{"formula": "Mo2Se3Te", "sg": "P3m1", "case": "Bi substituting for Mo (next to 6 Se), 1 in 8", "xc": "PBE+D3(BJ)", "remark": "doubtful: the moment doesn't fit the electron count, so bands are partly filled on this k-mesh", "calculated energy of the lowest unoccupied state relative to the highest occupied state [eV]": 0.000}
{"formula": "Bi3 S2 Sb1 Te4", "sg": "Cm", "case": "(010)-oriented surface, 8.5 Å slab", "xc": "PBEsol", "ionization potential [eV]": 4.62}